First-principles data

Task: estimate the r²SCAN+rVV10 result for α-germanium(II) selenide (Pnma).
Answer: theoretical density 5.37 g/cm³, E_hull (compound itself excluded from the hull) 24 meV atom⁻¹ and cohesion energy 3.60 eV per atom
Experimentally, GeSe (Pnma) has a density of 5.6 g/cm³ and a cohesive energy of 642 kJ/mol (heats of formation).

Task: estimate the DFT-r2SCAN result for ScCo3B2 (P6/mmm) (non-spin-polarized).
Answer: theoretical density 6.72 g/cm³, cohesion energy 5.55 eV per atom and DOS at the Fermi level 0.51 per eV per atom

Task: estimate the r²SCAN+rVV10 result for P2Te3 (Cm).
Answer: theoretical density 5.17 g/cm³, E_hull (compound itself excluded from the hull) 169 meV atom⁻¹ and cohesion energy 2.75 eV per atom

Q: What does rev-vdW-DF2 give for KAuO (I4/mmm)?
A: The theoretical density is 6.44 g/cm³ and the E_hull (compound itself excluded from the hull) is -35 meV atom⁻¹.

Q: What does r²SCAN+rVV10 give for SrSn3 (Pm-3m)?
A: The theoretical density is 6.60 g/cm³, the E_hull (compound itself excluded from the hull) is 45 meV atom⁻¹, the cohesion energy is 3.51 eV per atom and the DOS at the Fermi level is 0.24 per eV per atom.

Task: estimate the DFT-PBE result for PrSCl (P2_1/c).
Answer: theoretical density 4.06 g/cm³ and E_hull (compound itself excluded from the hull) -19 meV atom⁻¹

Task: estimate the DFT-r2SCAN result for Lu6FeTl2 (P-62m).
Answer: theoretical density 10.96 g/cm³ and cohesion energy 4.08 eV per atom

Q: What does r²SCAN+rVV10 give for CoSbTe (P21/c)?
A: The theoretical density is 8.26 g/cm³, the E_hull (compound itself excluded from the hull) is -32 meV atom⁻¹, the cohesion energy is 3.63 eV per atom and the DOS at the Fermi level is 0.21 per eV per atom.
In experiments on CoSbTe (marcasite type, Pnnm), the density is 8.11 g/cm³ (298 K, X-ray density).

Task: estimate the DFT-r2SCAN result for MgNiGa (Imma).
Answer: theoretical density 5.87 g/cm³, cohesion energy 3.44 eV per atom and DOS at the Fermi level 0.30 per eV per atom

Task: estimate the DFT-r2SCAN result for Tl3SbS4 (P-1).
Answer: theoretical density 6.17 g/cm³, E_hull (compound itself excluded from the hull) -15 meV atom⁻¹ and cohesion energy 2.97 eV per atom
Experimentally, Tl3SbS4 (P1) has a density of 6.45 g/cm³ (X-ray density, X-ray diffraction).

Q: What does DFT-PBE give for CaYAsTe (P2_1/m)?
A: The theoretical density is 4.82 g/cm³, the E_hull (compound itself excluded from the hull) is 88 meV atom⁻¹ and the cohesion energy is 4.39 eV per atom.

Task: estimate the rev-vdW-DF2 result for PtSe2Br6 (P-1).
Answer: theoretical density 4.99 g/cm³ and E_hull (compound itself excluded from the hull) 64 meV atom⁻¹

Q: What does r²SCAN+U give for Rb5Fe4O9 (C2)?
A: The theoretical density is 4.15 g/cm³, the E_hull (compound itself excluded from the hull) is 47 meV atom⁻¹ and the DOS at the Fermi level is 0.43 per eV per atom.

Q: What does r²SCAN+U give for A-site-ordered perovskite YCu3Cr4O12?
A: The theoretical density is 5.90 g/cm³ and the E_hull (compound itself excluded from the hull) is -19 meV atom⁻¹.

Q: What does DFT-r2SCAN give for LiTl2 (I4/mmm)?
A: The theoretical density is 9.55 g/cm³, the E_hull (compound itself excluded from the hull) is 28 meV atom⁻¹, the cohesion energy is 2.05 eV per atom and the DOS at the Fermi level is 0.32 per eV per atom.

Q: What does DFT-r2SCAN give for Cs2AgSnAs2Cl (I-4m2)?
A: The theoretical density is 5.11 g/cm³, the E_hull (compound itself excluded from the hull) is 80 meV atom⁻¹, the cohesion energy is 2.89 eV per atom and the DOS at the Fermi level is 0.18 per eV per atom.

Q: What does DFT-r2SCAN give for Sr2CrReO6 (I4/m)?
A: The theoretical density is 7.11 g/cm³, the E_hull (compound itself excluded from the hull) is -28 meV atom⁻¹, the cohesion energy is 5.77 eV per atom and the DOS at the Fermi level is 0.26 per eV per atom.

Task: estimate the DFT-r2SCAN result for Hf2Zr2In (Cmmm).
Answer: theoretical density 9.80 g/cm³, E_hull (compound itself excluded from the hull) 3 meV atom⁻¹, cohesion energy 5.50 eV per atom and DOS at the Fermi level 0.76 per eV per atom

Task: estimate the DFT-r2SCAN result for Tl2GeO3 (Pnma).
Answer: theoretical density 7.75 g/cm³ and cohesion energy 4.07 eV per atom

Q: What does DFT-r2SCAN give for SmThN2 (R-3m)?
A: The theoretical density is 10.15 g/cm³, the E_hull (compound itself excluded from the hull) is 1 meV atom⁻¹ and the DOS at the Fermi level is 0.28 per eV per atom.

Q: What does r²SCAN+U give for La2NiCrO6 (P2_1/c)?
A: The theoretical density is 6.82 g/cm³ and the E_hull (compound itself excluded from the hull) is -9 meV atom⁻¹.

Task: estimate the DFT-r2SCAN result for TlAgI2 (I4/mcm).
Answer: theoretical density 6.83 g/cm³, E_hull (compound itself excluded from the hull) 3 meV atom⁻¹ and cohesion energy 2.40 eV per atom

Q: What does DFT-r2SCAN give for Mo4CoSiB2 (I4/mcm)?
A: The theoretical density is 8.56 g/cm³, the cohesion energy is 5.89 eV per atom and the DOS at the Fermi level is 0.669 per eV per atom.

Q: What does r²SCAN+rVV10 give for K2LuInBr6 (Pc)?
A: The theoretical density is 4.17 g/cm³, the E_hull (compound itself excluded from the hull) is 13 meV atom⁻¹ and the cohesion energy is 3.57 eV per atom.

Task: estimate the DFT-r2SCAN result for Ba3SrTa2O9 (P321).
Answer: theoretical density 6.79 g/cm³, E_hull (compound itself excluded from the hull) 75 meV atom⁻¹ and cohesion energy 6.49 eV per atom

Task: estimate the DFT-r2SCAN result for LiScPtCd (F-43m).
Answer: theoretical density 8.61 g/cm³, E_hull (compound itself excluded from the hull) 102 meV atom⁻¹, cohesion energy 3.77 eV per atom and DOS at the Fermi level 0.93 per eV per atom

Task: estimate the DFT-r2SCAN result for Ag3BiCl6 (C2/m).
Answer: theoretical density 4.86 g/cm³, E_hull (compound itself excluded from the hull) 27 meV atom⁻¹ and cohesion energy 2.69 eV per atom

Q: What does DFT-r2SCAN give for Y2Co3P4 (P-4m2)?
A: The theoretical density is 5.94 g/cm³, the E_hull (compound itself excluded from the hull) is 52 meV atom⁻¹, the cohesion energy is 5.05 eV per atom and the DOS at the Fermi level is 0.37 per eV per atom.

Task: estimate the DFT-r2SCAN result for KAg4F4 (I4/m).
Answer: theoretical density 6.63 g/cm³, cohesion energy 3.24 eV per atom and DOS at the Fermi level 0.059 per eV per atom

Task: estimate the DFT-r2SCAN result for Fe3O2(SO4)2 (P-1).
Answer: theoretical density 3.79 g/cm³, cohesion energy 4.71 eV per atom and DOS at the Fermi level 0.068 per eV per atom

Q: What does DFT-HSE06 give for Ba3Er2O6 (R-3c)?
A: The theoretical density is 7.26 g/cm³ and the E_hull (compound itself excluded from the hull) is 16 meV atom⁻¹.

Task: estimate the DFT-PBE result for CsOH·4H2O (P1).
Answer: theoretical density 1.99 g/cm³, E_hull (compound itself excluded from the hull) 26 meV atom⁻¹ and cohesion energy 3.55 eV per atom